Calculated properties

Calculations on SiC3 [P-4m2, #115] with PET-OMat-S (machine-learned potential) yield a bulk modulus B of 264 GPa.
Calculations on SnSiGeC [R3m, #160] with PW91 yield an atomic volume of 19 Å3/atom.
With PBE, we obtain for Pb2SrTi3O9 [Cmmm] (at 4 GPa) a calculated E_gap of 1.7 eV.
With PBE, we obtain for ScFeGe [P-62m, #189] (no spin) (remark: doubtful) an E − E_FM (reference started ferromagnetic) of 82.92 meV per Fe atom.
Calculations on xifengite (Fe5Si3) with PBE yield a net magnetic moment μ of 0.9 μ_B/atom. In the lab, it shows a saturation moment per atom of 0.606 μB (D8_8 (Mn5Si3 type), 0 K).
With GFN1-xTB (tight binding), we obtain for rutile TiO2 (+2.25% biaxial strain in the (001) plane, other dimensions held) a lowest zone-center optical phonon frequency (negative if imaginary) of -191.7 cm^-1.
With r²SCAN, we obtain for HfZrW2Mo2 [Imm2, #44] (at 3 GPa) an atomic volume of 18 Å3/atom.
With LDA, we obtain for Mg6SnP [Amm2, #38] a heat of formation of 0.0 eV per atom.
Calculations on a sheet of NbSe2 with r²SCAN yield a lowest zone-center optical phonon frequency (negative if imaginary) of 129.5 cm^-1.
With PBEsol, we obtain for ZnSiN2 [P3m1, #156] a calculated E_gap of 0.7 eV.
Calculations on a sheet of Hf3Se5Te (-1.2% biaxial strain in its plane) with PBE yield a CBM depth below vacuum of 4.9 eV.
Calculations on an isolated sheet of GaSbSeTe2 with HSE06 yield a calculated minimum vertical band gap of 1.614 eV.
Calculations on Hf2PbSiO8 [I-4m2, #119] with MACE-MPA-0 (machine-learned potential) yield a heat of formation of -2.7 eV per atom.
With SevenNet-0 (machine-learned potential), we obtain for Pb2HfZrO6 [P4mm, #99] an atomic volume of 15 Å3/atom.
With SCAN, we obtain for NbMoGe2Si2 [Pm, #6] a density of states N(E) averaged over approximately E_F ± 0.4 eV of 0.316 states/eV per atom.
With HSE06, we obtain for a sheet of BiSb5Se2Te7 (remark: doubtful) a CBM depth below vacuum of 4.5 eV.